Simulation summary

PbI2 (space group P63/mmc, No. 194), temperature: 600, bands: hse06, carriers: holes, doping: 19
functional: strained cells' stresses (r2SCAN+rVV10)
input longitudinal modulus for the AMSET calculation: 23 GPa

marcasite-type RuTe2 (space group Pnnm), temperature: 600, bands: hse06, carriers: electrons, doping: 19
functional: strained cells' stresses (r2SCAN)
input longitudinal modulus for the AMSET calculation: 216 GPa

Pb4CaTe5 (space group I4/m, No. 87), temperature: 600, bands: hse06, carriers: holes, doping: 19
functional: strained cells' stresses (r2SCAN+rVV10)
input longitudinal modulus for the AMSET calculation: 79 GPa

PtRb2Se2 (space group Immm, No. 71), temperature: 600, bands: hse06, carriers: electrons, doping: 19
functional: strained cells' stresses (r2SCAN+rVV10)
input longitudinal modulus for the AMSET calculation: 58 GPa